grain boundary diffusion of In in bcc Mo along the Σ3(112)[1-10] symmetric tilt boundary
functional: DFT (PBEsol)
remark: the same calculation in r2SCAN missed its lab check
Q ∥ [1-10] (incl. any defect formation): 3.79 eV
Q ∥ [11-1] (incl. any defect formation): 3.53 eV
activation energy in the easiest direction minus the bulk value: -0.41 eV
Qgb,min − Q_bulk + E_seg: -0.61 eV

hydroxylated In2O3 (bixbyite) (111), 3.4 bridging OH/nm^2, reaction O-H* + Ti(NMe2)4 → O-Ti(NMe2)3* + HNMe2 (first ligand exchange), lateral cell area of 1.78 nm²
functional: HSE06-D3(BJ)//r²SCAN+rVV10
remark: not checked against measurements; other bonds change too
reaction energy after desorption of the gaseous product, relative to the separated reactants: -2.06 eV
energy of the adsorbed products relative to the separated reactants, before desorption: -2.61 eV
energy needed to release the adsorbed product into the gas phase: 0.55 eV